optB86b-vdW on r²SCAN geometries run on tantalum disilicide (TaSi₂) [P6₂22], Ir diffusion via vacancies, replacing silicon, with a silicon-site vacancy as its partner (remark: not checked against measurements; activation energies built on it missed their lab check) finished: migration barrier (along [001]) = 0.93 eV, upper bound on the migration barrier (in all three dimensions) = 1.12 eV, top of the highest hop in which the guest moves (above the lowest guest-vacancy pair) = 0.93 eV
PBEsol run on diffusion of the Ta vacancy along the (0001) twin boundary in WC-type TaN (remark: not checked against measurements) finished: migration barrier (along [11-20]) = 3.73 eV, migration barrier (along [-1100]) = 3.73 eV, migration barrier in the easiest direction minus the bulk's = 1.85 eV, migration barrier in the easiest direction minus the bulk's, plus the segregation energy = 0.75 eV
r2SCAN run on diffusion of the pair of substitutional C and a vacancy on Si sites along the (112)[1-10] symmetric tilt grain boundary in C11b WSi2 (remark: not checked against measurements) finished: migration barrier (along [1-10]) = 3.75 eV, migration barrier (along [11-1]) = 2.66 eV, migration barrier in the easiest direction minus the bulk's = 0.93 eV, migration barrier in the easiest direction minus the bulk's, plus the segregation energy = -2.53 eV
RPBE on r²SCAN geometries run on AuAl2 [Fm-3m], Mn migration by the vacancy mechanism, on Al's site, paired with a vacancy of Al (remark: not checked against measurements; activation energies built on it missed their lab check) finished: migration barrier (in all three dimensions) = 0.86 eV, top of the highest hop in which the guest moves (above the lowest guest-vacancy pair) = 0.86 eV
optB86b-vdW on r²SCAN geometries run on tungsten hemicarbide (W₂C) [P3̄1m], Sn diffusion via vacancies, replacing tungsten, with a tungsten-site vacancy as its partner (remark: not checked against measurements; activation energies built on it missed their lab check) finished: migration barrier (within the (001) plane) = 3.75 eV, upper bound on the migration barrier (in all three dimensions) = 3.99 eV, top of the highest hop in which the guest moves (above the lowest guest-vacancy pair) = 3.75 eV
RPBE on r²SCAN geometries run on vanadium aluminium carbide (V₂AlC) [P6₃/mmc], Nb diffusion via vacancies, replacing aluminum, with an aluminum-site vacancy as its partner (remark: not checked against measurements; activation energies built on it missed their lab check) finished: migration barrier (within the (001) plane) = 1.05 eV, top of the highest hop in which the guest moves (above the lowest guest-vacancy pair) = 1.05 eV
RPBE run on diffusion of the interstitial O along the (103)[010] symmetric tilt grain boundary in C11b MoSi2 (remark: not checked against measurements) finished: migration barrier (along [010]) = 0.54 eV, migration barrier (along [-301]) = 1.68 eV, migration barrier in the easiest direction minus the bulk's = -0.27 eV, migration barrier in the easiest direction minus the bulk's, plus the segregation energy = -1.36 eV
HSE06 run on zinc blende ZnTe, Oᵢ migration, path: the lowest for long-range travel, charge 0 (remark: not checked against measurements) finished: migration barrier = 1.01 eV, migration volume (positive if pressure raises the barrier) = -1.5 Å³, slope of the migration barrier with tensile biaxial strain in the (001) plane (minimum over orientations) = -14 meV/%, slope of the migration barrier with tensile biaxial strain in the (001) plane (maximum over orientations) = 41 meV/%, slope of the migration barrier with tensile strain under uniaxial stress along [110] (minimum over orientations) = -7 meV/%, slope of the migration barrier with tensile strain under uniaxial stress along [110] (maximum over orientations) = 22 meV/%
PBEsol on r²SCAN geometries run on IrSi [Pnma], Au migration by the vacancy mechanism, on Si's site, paired with a vacancy of Si, axes b < a < c (remark: not checked against measurements; activation energies built on it missed their lab check) finished: migration barrier (along [010]) = 1.03 eV, upper bound on the migration barrier (in all three dimensions) = 2.25 eV, top of the highest hop in which the guest moves (above the lowest guest-vacancy pair) = 0.30 eV
RPBE on r²SCAN geometries run on niobium subnitride (Nb₂N) [P3̄1m], Beᵢ migration (remark: not checked against measurements) finished: migration barrier (within the (001) plane) = 2.02 eV, migration barrier (in all three dimensions) = 2.86 eV, solution energy at the highest saddle (against bulk Be) = 3.96 eV
r2SCAN run on diffusion of the interstitial F along the coincidence interface of tetragonal MoSi2(110) with β-Si3N4(0001), 3:1 heterointerface supercell, azimuthal angle 29.9°, misfit strain of 3.1% and 2.8% accommodated in Si₃N₄ (remark: this method missed its lab check; an idealized interface; some host atoms leave their sites in the lowest form) finished: migration barrier (along [-111]) = 1.40 eV, migration barrier (in the plane, perpendicular to [-111]) = 1.35 eV, migration barrier in the easiest direction minus the bulk's = 0.88 eV, migration barrier in the easiest direction minus the bulk's, plus the segregation energy = -4.14 eV
r2SCAN run on NbN [P-6m2], Cd migration by the vacancy mechanism, on N's site, paired with a vacancy of N (remark: not checked against measurements; an upper bound; a structure wasn't relaxed in its final electronic state; activation energies built on it missed their lab check) finished: migration barrier (within the (001) plane) = 3.06 eV, upper bound on the migration barrier (in all three dimensions) = 4.28 eV, top of the highest hop in which the guest moves (above the lowest guest-vacancy pair) = 1.19 eV
optB86b-vdW on r²SCAN geometries run on AlIr [Pm3̄m], W diffusion via vacancies, replacing aluminum, with an aluminum-site vacancy as its partner (remark: not checked against measurements; activation energies built on it missed their lab check) finished: migration barrier (in all three dimensions) = 3.48 eV, top of the highest hop in which the guest moves (above the lowest guest-vacancy pair) = 3.48 eV
optB86b-vdW on r²SCAN geometries run on HfC [Fm-3m], Pd migration by the interstitial mechanism (remark: not checked against measurements) finished: migration barrier (in all three dimensions) = 2.15 eV, solution energy at the highest saddle (against bulk Pd) = 9.09 eV, energy of the true interstitial above the lowest form, where it takes a host atom's site = 1.50 eV, migration barrier as a true interstitial, never resting on a host atom's site = 0.65 eV
HSE06 run on wurtzite BeO [P63mc], Hf migration by the interstitial mechanism, path: the lowest for long-range travel within one plane, charge +2 (remark: not checked against measurements) finished: migration barrier = 2.21 eV
r2SCAN run on zinc blende gallium monophosphide, P-vacancy-assisted migration of P-site S, path: the lowest for long-range travel, charge -2 (remark: not checked against measurements) finished: migration barrier = 3.02 eV
PBEsol run on hexagonal germanium oxide, Alᵢ migration, path: the lowest for long-range travel along one line, charge +3 (remark: not checked against measurements) finished: migration barrier = 0.39 eV
PBEsol run on substitutional Si–V_Ni pair diffusion along the Σ3 (111)[11̄0] symmetric tilt grain boundary in CsCl-type NiAl (remark: not checked against measurements; a path might leave an antisite behind; a lower path may exist) finished: migration barrier (along [1-10]) = 2.16 eV, migration barrier (along [11-2]) = 2.16 eV
RPBE+D4 run on diffusion of the interstitial O along the coincidence interface of Pnma NiSi(010) with two sheets of graphene, graphene strained by 2.4% and 1% to fit a 4:21 surface-cell match at 12.6° rotation (remark: the same calculation in r2SCAN missed its lab check; an idealized interface) finished: migration barrier (along [100]) = 1.96 eV, migration barrier (along [00-1]) = 1.96 eV
RPBE on r²SCAN geometries run on PtAl2 [Fm-3m], Ge migration by the vacancy mechanism, on Al's site, paired with a vacancy of Al (remark: not checked against measurements; activation energies built on it missed their lab check) finished: migration barrier (in all three dimensions) = 1.08 eV, top of the highest hop in which the guest moves (above the lowest guest-vacancy pair) = 1.08 eV
RPBE on r²SCAN geometries run on titanium disilicide (TiSi₂) [Cmcm], Crᵢ migration, axes a < c < b (remark: not checked against measurements) finished: migration barrier (within the (010) plane) = 3.14 eV, upper bound on the migration barrier (in all three dimensions) = 3.80 eV, solution energy at the highest saddle (against bulk Cr) = 4.85 eV
r2SCAN run on zinc blende ZnS, Zn-vacancy-assisted migration of Zn-site Cu, path: the lowest for long-range travel, charge -2 (remark: not checked against measurements) finished: migration barrier = 1.29 eV, migration volume (positive if pressure raises the barrier) = -3.2 Å³, slope of the migration barrier with tensile biaxial strain in the (001) plane (minimum over orientations) = -8 meV/%, slope of the migration barrier with tensile biaxial strain in the (001) plane (maximum over orientations) = 53 meV/%, slope of the migration barrier with tensile strain under uniaxial stress along [110] (minimum over orientations) = -20 meV/%, slope of the migration barrier with tensile strain under uniaxial stress along [110] (maximum over orientations) = 33 meV/%
optB86b-vdW on r²SCAN geometries run on zirconium boride (ZrB₂) [P6/mmm], Gaᵢ migration (remark: not checked against measurements; a lower path may be missing) finished: migration barrier (in all three dimensions) = 4.50 eV
r2SCAN run on diffusion of the pair of substitutional Cl and a vacancy on Al sites along the Σ5 (310)[001] symmetric tilt grain boundary in L12 Al3Sc (remark: not checked against measurements) finished: migration barrier (along [001]) = 1.56 eV